DFT results

We ran RPBE on diffusion of the Ru vacancy along the Σ5 (310)[001] symmetric tilt grain boundary in CsCl-type RuAl (remark: not checked against measurements) and found that its defect segregation energy, E_seg, from the RuAl bulk to the boundary (negative for attraction) is -0.85 eV.